crystal & symmetry & case & method & remark & result \\
\hline
polar orthorhombic ZrO$_2$ (space group 29) with cation-site Y at 6.25% and compensating O vacancies on 1.56% of the O sublattice & - & (111)-oriented film at -3% epitaxial strain, biaxial, one Zr$_{30}$Y$_2$O$_{63}$ special quasirandom structure, uniform switching in which polar layers become spacers and vice versa & HSE06 on r²SCAN+rVV10 geometries & not checked against measurements & ΔE$_{sw}$ (switching barrier) 25.5 meV per formula unit \\
amorphous oxide with a metal composition of In:Ga:Zn = 5:1:6 & - & In atom (bonded to 5 O at 2.12 to 2.23 Å), defect-free, melt-quenched sample 4 & r2SCAN meta-GGA & such values missed their lab check, which had only other elements; a learned potential made the glass & C_Q (e²qQ/h) of ¹¹⁵In 93 MHz; EFG asymmetry parameter η 0.87 \\
bond scission of adsorbed CH$_3$CH$_2$CH$_2$CH$_2$ that gives CH$_3$CH$_2$CH$_2$CH* and H* on platinum (111) & - & - & rev-vdW-DF2 & not checked against measurements & reaction energy relative to isolated adsorbed species, without coadsorbate interactions 0.01 eV \\
adsorbate-free Si(001)-(2×1) with one Sb atom immediately below the reaction site & - & reaction SiH3CH3(g) → SiH2CH3* + H* (dissociative adsorption) at the two atoms of one dimer (bare Si and bare Si), slab model with a 2.36 nm² lateral cell & rev-vdW-DF2//r²SCAN+rVV10 & not checked against measurements & adsorption energy before reaction (negative if bound) -0.46 eV; reaction energy from separated reactants to product -1.90 eV \\
oxygen interstitial (O_i) in amorphous Ga-Zn oxide with Ga:Zn = 1:5 & - & mean over 3 sites with 2 Ga + 1 Zn around the defect's anion, Fermi level at the conduction band minimum, against ½O2 & HSE06 hybrid DFT & a learned potential made the glass; not checked against measurements, and a related check on crystals missed & defect formation energy, q = -2 -1.40 eV \\
a-SiO$_2$ slab with 4.1 surface OH per nm² & - & reaction O-H* + GeCl4 → O-GeCl3* + HCl, cell footprint 1.45 nm², gas pressure set to 10 Pa & transition-state theory on HSE06-D3(BJ)//r²SCAN+rVV10 & r2SCAN+rVV10 missed its lab check on sticking probabilities; a higher saddle may lie on the way; one patch of a glass that a learned potential made; the slab has a lower form & decadic logarithm of the reverse reaction rate constant, k in s⁻¹, at 250 °C 5.4; log10 of the probability of reaction per gas-surface collision at 250 °C -8.4 \\
a free-standing (100) film of 8 cation layers cut from tetragonal (P42/nmc) ZrO2 & - & indexed on a 3.6 × 3.6 × 5.2 Å cell, 1×2 cell, bare & one-shot HSE06 on r²SCAN+rVV10 orbitals and geometries & not checked against measurements & polymorph energy of the bulk from which the slab was cut, measured from the monoclinic (P21/c) bulk 96.6 meV per cation \\
a shorted capacitor of polar (Pca21) Hf0.5Zr0.5O2 (001) between Mo(110) electrodes & - & 8 cation planes thick, ordered alloy, bcc Mo strained to fit the film, abrupt single-domain model, polarization counted from cubic fluorite, with 1/2 F added for each outermost cation at its top interface, polarized away from the top interface & PBEsol with a finer k-mesh on r²SCAN+rVV10 geometries & not checked against measurements; includes any change in the interface's reconstruction & energy change from the stoichiometric interface (relative to F2 at 0 K, uncorrected) -3.82 eV per F added \\
an antiparallel bilayer of SnSe2 sliding from AbC AcB to AbC BaC stacking & - & at +4% biaxial strain, sites lettered from the bottom, anions in capitals & optB86b-vdW & not checked against measurements; sensitive to the choice of valence shells & interlayer binding energy E$_b$ 22.48 meV/Å^2; barrier to relative in-plane translation of the layers 37.36 meV per unit cell; interlayer sliding barrier per unit area 2.718 meV/Å^2; max. interlayer shear stress 600 MPa \\
H interstitial in an electrode/dielectric/electrode stack of amorphous Ta$_2$O$_5$ between TiN(001) & - & 5.7 Å from the electrode's outer plane at interface 1, in the amorphous Ta$_2$O$_5$, 8.6×10¹³ per cm² & LAK & one site in one model; the oxide holds a little charge at the Fermi level & stable charge state for E$_F$ at the electrode Fermi level -1 e \\
wurtzite AlN & P6$_3$mc & titanium atom occupying an aluminum lattice site, net charge +1 e & r2SCAN meta-GGA & - & average partial charge from Bader analysis of 4 nitrogen atoms 1.9 Å away from the defect center -2.12 e; Bader charge on a single N atom at 3.0 Å from the defect centre -2.40 e; average partial charge from Bader analysis of 10 aluminum atoms 3.1 Å away from the defect center 2.40 e \\
W in place of one N atom 0.8 Å below the N-terminated ε-TaN(10-11) surface & - & W moves off-site on relaxation & rev-vdW-DF2 & this method missed its lab check on pure metals; reference state: metastable, as a structure with a displaced host atom lies over 1 eV lower & energy of segregation from the corresponding site 4.8 Å deep to this site (negative if favorable) -6.28 eV \\